Calculated properties

Within r2SCAN, H at an interstitial site in C [#227] (charge -1, D3d symmetry, atom: the defect's H, with 2 C as neighbours) is found to have an angle between two H–C bonds at the central hydrogen atom of 180 °.